Calculated properties

HSE06 predicts that the (20-1) facet of Ag2In2Se3S (space group C2, monoclinic) (Ag-terminated, with S beneath, from the bulk band edges) has an E_vac − E_VBM of 6.08 eV.
r²SCAN gives the (01-1) facet of In4Sn3O12 (space group P1, triclinic) (terminated by 2 O, with O, O and O beneath, from the bulk band edges) an E_vac − E_VBM of 7.34 eV.
r²SCAN+U gives the (10-14) surface of ilmenite NiTiO3 (space group R-3) (ending in O over 2 O, from the bulk band edges) an E_vac − E_VBM of 7.16 eV.
r²SCAN predicts that the (2-21) facet of Na4SnO4 (space group P-1, triclinic) (terminated by NaO (out of Na4SnO4), with Na3SnO3 (out of Na4SnO4) and Na4SnO4 beneath, from the bulk band edges) has an E_vac − E_VBM of 5.04 eV.